Crystal	Symmetry	System	Method	Remark	Result	experimental value
PtPdTe4 (platinum palladium telluride)	P21/c	-	PET-MAD-S 1.6 (machine-learned potential)	-	min. optical phonon freq. at Γ (imag. as negative) 41.58 cm^-1	-
Hf3ZrO8 (hafnium zirconium oxide)	P-42m	-	DFT-PBEsol	-	static k value 60.8	-
B20 osmium monosilicide	-	-	TPSS	doubtful: it includes the strain energy of another functional's geometry	formation energy per atom -0.39 eV atom⁻¹	formation enthalpy = -65.2 kJ/mol (298 K)
PbSn4Se5 (lead tin selenide)	I4/mmm	(110) facet, 12.0 Å thin film	DFT-PBEsol	-	E_vac − E_VBM 4.09 eV	-
In4Ga4SSe7	P3m1	Zn substituting for In (site 2 of 4), 25% Zn	PBE+D3(BJ)	-	lattice parameter a 3.865 Å; cell parameter along the c axis 31.87 Å; ⟨d⟩ from the doped site to its 4 NNs 2.410 Å; change in average atomic volume -2.553 %	-
Ga4PAs3	Pmm2	neutral arsenic-on-phosphorus antisite defect (As_{P}), supercell size: 32 atoms, reference: pure elements	PBE+D3(BJ)	doubtful: it includes the strain energy of another functional's geometry	energy of formation 0.21 eV	-
InGaZnO4 (IGZO)	R3m	(11-20) facet, 8.4 Å thin film	DFT-PBE	-	mean nearest-neighbour (NN) spacing 1.967 Å; vertical distance between the film's topmost and bottommost nuclei 6.922 Å; closest atom–atom distance 1.868 Å	-
Cs4WSeO6	P3	neutral vacant cesium site (Va_{Cs}) (site 1 of 4), 36 atoms/cell	DFT (LDA)	doubtful	mean radial shift ⟨Δr⟩ of the defect's first neighbours (negative if inward) 0.332 Å; maximum host-atom displacement 0.379 Å	-
In2AlAs2Sb	P3m1	(11-20) facet, 8.7 Å thin film	hybrid DFT (HSE06)	-	CBM depth below vacuum 3.71 eV	-
LiSbSe2	P21/m	(010) facet, 8.6 Å thin film	DFT-PBE	-	E_vac − E_VBM 5.07 eV	-
ZnCd3Se4 (zinc cadmium selenide)	P-43m	-	PET-OMat-S (machine-learned potential)	-	formation energy per atom -0.64 eV atom⁻¹	-
Ge3Si3N8	R-3m	neutral vacant silicon site (Va_{Si}) (6-fold site), 28 atoms/cell	PBE+D3(BJ)	-	total spin magnetic moment of the cell 3.933 Bohr magnetons; largest atomic spin magnetic moment 0.196 Bohr magnetons	-
Ba2TiPbO6 (barium titanium lead oxide)	P4mm	-	DFT-PBE	-	lattice parameter a 5.854 Å; cell parameter along the c axis 4.355 Å; D_calc 6.962 g/cm³; mean nearest-neighbour (NN) spacing 2.155 Å; average distance between Ba and its 12 nearest neighbours 2.984 Å	-
C15 ZrV2	Fd-3m	neutral hydrogen interstitial (H_{i}), 24 atoms/cell	DFT (r2SCAN)	doubtful	density of states N(E) averaged over approximately EF ± 0.4 eV 1.622 states/eV per atom	-
HfTiCo2Sb2	R3m	(11-20) surface, 8.4 Å film	DFT (r2SCAN)	-	calculated energy gap 0.28 eV	-
Zr3NbN4	I4/mmm	neutral Zr vacancy (site 2 of 3), 32-atom cell	DFT-PBE	-	density of states N(E) averaged over approximately EF ± 0.4 eV 0.402 states/eV per atom	-